GaCuCd4O6 (P2/m) | GGA-PBEsol | energy of formation -1.1 eV/atom
Sn2SiGeO8 (Pmmm), +2% biaxial strain in the (001) plane | PET-OMAD-S (machine-learned potential) | volume 11 Å³/atom